O-precovered Ru(0001) (0.25 ML, hcp sites, 2×2), surface Ru atom (bonded to 9 Ru, and to N of the adsorbate; 1.1 Å below the adsorbate-free surface's top heavy atom; one of 2 alike) beside intact adsorbed Mo(NMe2)4, adsorbed at a surface density of 0.99 × 10¹⁴ per cm² by RPBE ΔSCF on r2SCAN+rVV10 geometries (remark: its lab check passed, but had no case like this; partly dissociated, with a bond stretched by over 18%) → Ru 3d5/2 core-level binding energy relative to E$_F$ (calibrated against one experimental peak) 279.70 eV, ΔBE(Ru 3d5/2) vs. the substrate peak -0.30 eV